Calculated properties

Q: What does rev-vdW-DF2 with spin-orbit coupling give for a 7-layer stack of MoS2 in AbA BcB CaC AbA BcB CaC AbA stacking (sites lettered from the bottom, anions in capitals) (remark: not checked against measurements)?
A: The share of the VBM partial charge density in layer 6 from the bottom is 46 %, the share of the VBM partial charge density in layer 7 from the bottom is 18 %, the CBM energy at 0.56 of the distance from Γ to K, referenced to the top-surface vacuum level is -4.880 eV, the proportion of the conduction-band-edge state localised in layer 1 from the bottom is 30 %, the proportion of the conduction-band-edge state localised in layer 2 from the bottom is 39 % and the proportion of the conduction-band-edge state localised in layer 3 from the bottom is 22 %.

Q: What does rev-vdW-DF2 with spin-orbit coupling give for a 7-layer stack of H-MoTe2 in AbA BcB CaC AbA BcB CaC AbA stacking (sites lettered from the bottom, anions in capitals) (remark: not checked against measurements)?
A: The share of the VBM partial charge density in layer 6 from the bottom is 2 %, the share of the VBM partial charge density in layer 7 from the bottom is 98 %, the CBM energy at 0.63 of the distance from Γ to K, referenced to the top-surface vacuum level is -4.413 eV, the proportion of the conduction-band-edge state localised in layer 1 from the bottom is 29 %, the proportion of the conduction-band-edge state localised in layer 2 from the bottom is 40 % and the proportion of the conduction-band-edge state localised in layer 3 from the bottom is 22 %.

Task: estimate the rev-vdW-DF2 with spin-orbit coupling result for 7L WSe2 (AbA BcB CaC AbA BcB CaC AbA) (sites lettered from the bottom, anions in capitals) (remark: not checked against measurements).
Answer: share of the VBM partial charge density in layer 6 from the bottom 1 %, share of the VBM partial charge density in layer 7 from the bottom 99 %, CBM energy at 0.56 of the distance from Γ to K, referenced to the top-surface vacuum level -4.358 eV, proportion of the conduction-band-edge state localised in layer 1 from the bottom 27 %, proportion of the conduction-band-edge state localised in layer 2 from the bottom 38 % and proportion of the conduction-band-edge state localised in layer 3 from the bottom 24 %

Q: What does rev-vdW-DF2 with spin-orbit coupling give for a 6-layer stack of InSe in AbbA BccB AbbA BccB AbbA BccB stacking (sites lettered from the bottom, anions in capitals) (remark: not checked against measurements)?
A: The share of the VBM partial charge density in layer 6 from the bottom is 8 %, the Γ-point CB edge position vs. top vacuum level is -5.083 eV, the proportion of the conduction-band-edge state localised in layer 1 from the bottom is 14 %, the proportion of the conduction-band-edge state localised in layer 2 from the bottom is 18 %, the proportion of the conduction-band-edge state localised in layer 3 from the bottom is 18 % and the proportion of the conduction-band-edge state localised in layer 4 from the bottom is 19 %.

Task: estimate the rev-vdW-DF2 with spin-orbit coupling result for a 7-layer stack of BN in Ab Bc Ca Ab Bc Ca Ab stacking (sites lettered from the bottom, anions in capitals) (remark: not checked against measurements).
Answer: share of the VBM partial charge density in layer 6 from the bottom 0.00 %, share of the VBM partial charge density in layer 7 from the bottom 0.00 %, CBM energy at the M point referenced to the top-surface vacuum level -1.607 eV, proportion of the conduction-band-edge state localised in layer 1 from the bottom 0.00 %, proportion of the conduction-band-edge state localised in layer 2 from the bottom 0.00 % and proportion of the conduction-band-edge state localised in layer 3 from the bottom 2 %